First-principles data

PBEsol ΔSCF on r2SCAN+rVV10 geometries gives a surface W atom (bonded to 10 W, and to 2 C of the adsorbate; 0.1 Å above the adsorbate-free surface's top heavy atom) beside intact adsorbed hexafluoroacetylacetone (enol) on W(110) (clean surface) (0.88 nm⁻² coverage) (remark: its lab check passed, but had no case like this) a W 4f7/2 binding energy (referenced to the Fermi level, calibrated to one measured line) of 31.30 eV and a W 4f7/2 relative binding energy (substrate line set to zero) of -0.09 eV.